Calculated properties

HfPd9Sn2 in P4/mmm, Bi substituting for Sn, 1 in 4
functional: HSE06
substitution energy E_sub: 1.15 eV

Sc2CrH6 in Fm-3m, Mo substituting for Cr, 1 in 4
functional: r2SCAN
substitution energy E_sub: 0.26 eV

Nb4Pt(100) slab in C2/m, no. 12, 19.9 Å slab
functional: r2SCAN
electron work function: 3.60 eV

Al2V2O7(001) slab in C2/c, no. 15, 4.8 Å slab
functional: HSE06
largest single-site spin moment (m_max): 0.813 μ_B

Hf5N4 in R-3m, (10-11) surface, 11.0 Å film
functional: PBEsol
remark: doubtful: the cells may differ in a second way, such as a distortion that only some of them made, so their differences needn't come from the stated change
specific surface energy: 2.29 J m-2

Pb4Cd2Sn2AsTe7 in Cm, no. 8, two widely spaced dopants
functional: HSE06
remark: doubtful: it includes the strain energy of another functional's geometry
binding energy Eb of the defect pair (negative for attraction): -0.024 eV

ScCu4P2(11-20) slab in R-3m, no. 166, 9.8 Å slab
functional: r²SCAN+rVV10
density of states within about 0.2 eV of the Fermi energy: 0.277 states/eV per atom

Sr2Ag2Ge(010) slab in C2/c, no. 15, 8.9 Å slab
functional: SOGGA
electron work function: 2.83 eV

Zr2RuZn in P4/mmm, no. 123, Pt_Ru defect, 1 out of 8
functional: r2SCAN
substitution energy E_sub: -0.37 eV

Ca3Lu4O9 in R3, no. 146, S_O defect (site 3 of 3), dopant: S, 11.1%
functional: r²SCAN+D3(BJ)
calculated width of the largest electronic gap close to EF: 4.026 eV
calculated gap between the highest occupied and lowest unoccupied levels: 4.026 eV

ordered Ba0.75Sr0.25Au in Im-3m, no. 229, V_Au⁰ defect, 32-atom simulation cell
functional: HSE12s
density of states within about 0.4 eV of the Fermi energy: 0.677 states/eV per atom

Ba3As(11-20) slab in R-3m, no. 166, 6.9 Å slab
functional: HSE12s
remark: doubtful: it includes the strain energy of another functional's geometry
specific surface energy: 0.41 J m-2

Cu2NiZnTe4 in I-42m, no. 121
functional: HSE06
remark: doubtful: it relaxed to a cell whose proportions differ from the given one's by over 8%
density of states within about 0.4 eV of the Fermi energy: 0.495 states/eV per atom

VNiGa in P63/mmc, neutral Ga vacancy, 36-atom cell
functional: PBEsol
density of states within about 0.4 eV of the Fermi energy: 0.953 states/eV per atom

SrIr2Si2 in I4/mmm, neutral Ir interstitial, 25-atom cell, from the pure elements
functional: r2SCAN
formation energy: 2.35 eV

Ag3PO4 in R3c, As substituting for P, 1 in 8
functional: r2SCAN
a-axis lattice constant: 8.529 Å
c-axis lattice parameter: 10.48 Å
mean distance between the dopant and its 4 nearest neighbours: 1.701 Å
atomic volume change ΔΩ/Ω0: 0.677 %

VGe2 in P6222
functional: SCAN
remark: doubtful: it includes the strain energy of another functional's geometry
ΔHf: -0.22 eV per atom

ordered ZnS0.25Se0.75(010) slab in Cm, no. 8, 9.8 Å slab
functional: r2SCAN
ionization potential: 6.02 eV

Sr5MgIn4 in P4/mmm, no. 123
functional: PET-OMat-S (machine-learned potential)
remark: doubtful: it relaxed to a cell whose proportions differ from the given one's by over 8%
GH: 18.96 GPa
VRH-averaged elastic modulus E: 46.17 GPa
elastic stiffness coefficient c11: 43.50 GPa
elastic stiffness coefficient c12: 18.00 GPa
elastic stiffness coefficient c13: 19.82 GPa
elastic stiffness coefficient c33: 43.10 GPa

phi-AgIn2(100) slab in I4/mcm, no. 140, 10.2 Å slab
functional: BEEF-vdW
density of states within about 0.2 eV of the Fermi energy: 0.473 states/eV per atom

ordered In0.5Ga0.5Se0.5Te0.5 in P63mc, no. 186, atomically thin sheet, 1-layer
functional: HISS+SOC
calculated minimum direct band gap: 2.588 eV

ordered PtS0.25Se1.25Te0.5 in P1, no. 1, V_Pt⁰ defect (site 1 of 4), 24-atom simulation cell
functional: LDA (VWN)
density of states within about 0.4 eV of the Fermi energy: 0.342 states/eV per atom

Pd3NiGa4 in R3, no. 146, Au_Ni defect, 1 out of 4
functional: HSEsol
density of states within about 0.4 eV of the Fermi energy: 0.208 states/eV per atom

Nb2VAu2 in I4/mmm, no. 139
functional: r²SCAN+SOC
mean atomic volume: 16.7 Å3/atom